* AlNaCs$_{2}$F$_{6}$ (space group No. 225): PBE0 calculated minimum direct band gap 9.87 eV, crystallographic density D$_{x}$ 4.40 g/cm^3
* CsPaS3 (space group P63/mmc): r²SCAN+rVV10 calculated minimum direct band gap 1.45 eV